Simulation summary

compound; case; theory; remark; CQ(⁶⁹Ga) [MHz]; site spin magnetisation (Voronoi-cell integration) [electrons]
gallium nitride (GaN); (B_Ga–Mn_Ga) defect complex, charge -1, spin 5/2, about C1 symmetry, nucleus: Ga with 4 N at 1.91 to 1.96 Å, 3.17 Å from the atom with the most spin, mean of 2 alike; PBEsol on HSE06 geometries; -; -10.2; 0.011
β-Ga2O3; (Be_Ga–V_O) defect complex, charge 0, spin 1/2, on the Ga site with 4 O at a mean 1.84 Å and the O site with 3 Ga at a mean 1.91 Å, about Cs symmetry, nucleus: Ga with 4 O at 1.83 to 1.86 Å, 3.31 Å from the atom with the most spin, mean of 2 alike; DD-PBE0 on HSE06 geometries; this charge is never the stable one; 16.1; 0.006